crystal; symmetry; system; method; remark; result
MoP; P-6m2; Al migration by the vacancy mechanism, on Mo's site, paired with a vacancy of Mo; PBEsol on r2SCAN geometries; "not checked against measurements; a structure wasn't relaxed in its final electronic state; a saddle isn't fully relaxed; activation energies built on it missed their lab check"; "migration energy in the (001) plane 4.03 eV; Em (3D), upper bound 5.80 eV; energy of the highest solute–vacancy exchange transition state above the lowest-energy solute–vacancy pair 0.67 eV"
Ru(0001) with one fcc-bound H atom per top-layer Ru atom; -; "C atom (bonded to 2 H and 2 C; one of 2 alike) of intact adsorbed 3-hexyne, surface coverage 0.99 nm⁻²"; r2SCAN on r2SCAN+rVV10 geometries; "at best metastable, as a reacted form is lower; a bond of the surface opens"; "Bader atomic charge q(C) in the electronic ground state 0.08 e; Bader charge of C with the core hole (hole charge included) -1.08 e; Bader electrons gained by the adsorbate upon core-hole creation (overestimates the charge transfer) 0.56; spread of initial-state C 1s binding-energy shifts over like sites (maximum minus minimum) 0.19 eV"
Pca2_1 ZrO2 (100) slab in vacuum (2 cation layers); -; polar axis [001], H2O-covered surfaces (2 H2O/26 Å² each); one-shot HSE06 on r2SCAN+rVV10 orbitals and geometries; not checked against measurements; "relative energy ΔE taking the bulk m-phase (P21/c) and isolated H2O at 0 K as zero 59.7 meV per cation; total energy of the corresponding bulk phase relative to the bulk m-phase (P21/c) 62.4 meV per cation"
polar orthorhombic ZrO2 (space group Pca2_1) with 3.12% of the cations replaced by Gd and 3.12% by Ta; -; stress-free, Zr30GdTaO64 SQS supercell, one configuration; LDA; not checked against measurements; orientationally averaged ε∞ 5.50
a Si dangling bond (backed by two Si and one Ge) near the interface of SiO2 on Si0.75Ge0.25(110) strained to Si; -; 0.8 Å into the Si0.75Ge0.25 from interface 2, total charge 0, reaction: Si• + H2 → Si-H + H; HISS; "one path at one site in one model; the released atom ends up bonded, not free; the same calculation in HSE06 missed its lab check"; "Ea,fwd 1.17 eV; ETS − EFS 0.46 eV; reaction energy ΔEr (EFS − EIS) 0.71 eV"
surface reaction C5H5* + O* → cyclo[CCHCHCHCH]* + OH* over Mo(111); -; -; optB88-vdW//rev-vdW-DF2; not checked against measurements; reaction energy with each species adsorbed separately 0.63 eV
interstitial F in amorphous In-Zn oxide (In:Zn = 5:1); -; charge -1, as a fluoride ion, with F bonded to In at 2.17 Å, Zn at 2.27 Å, Zn at 2.35 Å; r²SCAN; a learned potential made the glass; "harmonic frequency of the defect's highest localized mode with the host clamped 344 cm^-1; Bader partial charge on that fluorine -0.81 e"
an isolated pair of neutral Ru and Au atoms; -; lowest electronic state found; scalar-relativistic r2SCAN; -; "energy of the highest occupied orbital at an internuclear distance of 0.4 Å -4.13 eV; energy of the highest occupied orbital at an internuclear distance of 0.45 Å -3.84 eV; energy of the highest occupied orbital at an internuclear distance of 0.5 Å -4.60 eV; energy of the highest occupied orbital at an internuclear distance of 0.6 Å -4.43 eV; energy of the highest occupied orbital at an internuclear distance of 0.7 Å -4.72 eV; energy of the highest occupied orbital at an internuclear distance of 0.8 Å -4.67 eV"
ZrF4 (bulk); C2/c; etch reaction ZrF4(s) + THF(g) → ZrF4(THF)(g); HSE06-D3(BJ)//r2SCAN+rVV10; only r2SCAN+rVV10 has a lab check's verdict; ΔE_rxn per atom removed (overall reaction) 1.36 eV
bare C54-TiSi2(001); -; "surface Si atom (bonded to 2 Si and 2 Ti, and to N of the adsorbate; 1.1 Å above the adsorbate-free surface's top heavy atom) beside reacted Sn(NMe2)4 (split into C2H6NSn (on Si and Ti), 2 × C2H6N (on Ti) and C2H6N (on Si)), coverage 0.64 per nm²"; RPBE ΔSCF on r2SCAN+rVV10 geometries; "its lab check passed, but had no case like this; the thin slab distorts; the surface is metastable, as it has a lower form; other products may be lower"; "Si 2p3/2 binding energy (referenced to the Fermi level, calibrated to one measured line) 99.40 eV; ΔEB(Si 2p3/2) relative to the substrate line 0.32 eV"
neutral C atom interacting with a neutral Hf atom in vacuum; -; most stable electronic state found; scalar-relativistic r2SCAN; -; "ΔE from the lowest to the next-lowest electronic configuration found at R = 0.2 Å 0.10 eV; ΔE from the lowest to the next-lowest electronic configuration found at R = 0.25 Å 0.59 eV; ΔE from the lowest to the next-lowest electronic configuration found at R = 0.3 Å 0.93 eV; ΔE from the lowest to the next-lowest electronic configuration found at R = 0.35 Å 0.87 eV; ΔE from the lowest to the next-lowest electronic configuration found at R = 0.4 Å 0.77 eV; ΔE from the lowest to the next-lowest electronic configuration found at R = 0.45 Å 0.71 eV"
hydrogen-passivated silicon (110) surface outside the reaction site; -; reaction Si4H10(g) → Si2H5* + Si2H5* (dissociative adsorption) at two bonded surface atoms (bare Si and bare Si), surface cell area 1.25 nm²; transition-state theory on HSE06-D3(BJ)//r2SCAN+rVV10 with a ωB97M-V cluster correction; "r2SCAN+rVV10 missed its lab check on barriers; a lower path may exist; crowded by its periodic images"; "log10 k_ads→TS (k in s⁻¹) at 400 °C 7.6; log10 k_ads→TS (k in s⁻¹) at 600 °C 8.8; log10 k_ads→TS (k in s⁻¹) at 800 °C 9.6; log10 k_ads→TS (k in s⁻¹) at 1000 °C 10.1"